| Formula | Space group | System | Method | Remark | Result | observed |
|---|---|---|---|---|---|---|
| cubic perovskite KNbO₃ | - | ε_biax = +2% in the (001) plane | GGA-PBEsol | - | density 4.568 g/cm³; mean distance to the nearest neighbour 2.172 Å; shortest distance from K to its first shell of neighbours 2.837 Å; longest distance from K to its first shell of neighbours 2.875 Å; strain normal to the (001) plane -0.698 % | unstrained KNbO3 (cubic perovskite, Pm-3m): density 4.634 g/cm³ (calculated from crystal structure) |
| Ba₂BiTaO₆ (barium bismuth tantalum oxide) | P4/mmm | external pressure of 4 GPa | TPSS | - | density of states within about 0.2 eV of the Fermi level 0.106 states/eV per atom | - |
| SnSi2GeS8 | P2 | - | MACE-MPA-0 (machine-learned potential) | doubtful: it relaxed to a cell whose proportions differ from the given one's by over 8%; without LO-TO splitting | highest zone-center phonon 535 cm⁻¹ | - |
| CoO₂ (cobalt oxide) | - | two-dimensional structure, uniaxially strained in-plane by +1.6%, normal to a shortest lattice vector | r²SCAN | - | electron affinity 7.99 eV | - |
| InGa₄P₃As₂ | R3m | uniaxial [0001] strain of +1% | GGA-PBE | - | mean transverse strain -0.179 % | - |
| intermetallic TaNbW₂Mo₂ | Amm2 | ε_biax = +1.6% in the (100) plane | MACE-MPA-0 (machine-learned potential) | - | volume 16.9 Å³ per atom | - |
| β-GaSe | - | ε_biax = +1.2% in the (0001) plane | PBEsol+D3(BJ) | - | hole mass (harmonic mean over directions) 0.143 m_e | unstrained GaSe (hexagonal, P63/mmc): hole mass 0.8 m_e (in the basal plane) |
| Zr5WN6 | C2/m | - | r²SCAN | doubtful: it includes the strain energy of another functional's geometry | formation energy -1.63 eV per atom | - |
| In₂Al₂PSb₃ | Pmm2 | - | HSE06 | - | calculated band gap 0.99 eV | - |
| MgAl2O4 | Fd-3m | on the lattice of MgGa2O4 | GGA-PBE | - | calculated band gap 4.48 eV | - |
| AlB₃N₃P | P3m1 | external pressure of 0.5 GPa | PBE+D3(BJ) | - | volume 8.2 Å³ per atom | - |
| AlB2-type HfB₂ | - | uniaxial ε_[0001] = +1.6%, ε⊥ = 0 | GGA-PBEsol | - | lowest optical phonon at the zone centre (negative if imaginary) 438.0 cm⁻¹ | - |
| CaTiSiO5 | C2/c | +4.5% biaxial strain in the (100) plane | GGA-PBEsol | - | longest distance from O to its first shell of neighbours 1.935 Å; strain normal to the (100) plane -1.819 % | - |
| Ti₃GeO₈ | P3m1 | ε_biax = +1% in the (112̄0) plane | GFN1-xTB (tight binding) | - | calculated band gap 3.17 eV | - |
| HfTi₃NbN₅ (hafnium titanium niobium nitride) | R3m | - | SevenNet-0 (machine-learned potential) | - | volume 10.3 Å³ per atom | - |
| Sr₂NF | R3̄m | - | HSE06@PBE | - | calculated smallest direct gap 2.555 eV | - |